{"formula": "NiAuF6", "sg": "P3", "xc": "GGA-PBEsol", "density of electronic states g(E) within roughly 0.4 eV on either side of the Fermi level [states/eV per atom]": 0.451, "near-EF spin polarization [%]": -31.24, "maximum local spin moment [μ_B]": 1.326, "configurational energy (R-3 ordering taken as zero) [meV atom⁻¹]": -6.857}
{"formula": "Y2ScZn6Al6", "sg": "Fmmm", "case": "-2.4% uniaxial strain along [001]", "xc": "r²SCAN", "density of electronic states g(E) within roughly 0.4 eV on either side of the Fermi level [states/eV per atom]": 0.252, "strain energy [meV atom⁻¹]": 5.339, "uniaxial stress σ (positive in tension) [GPa]": -4.116}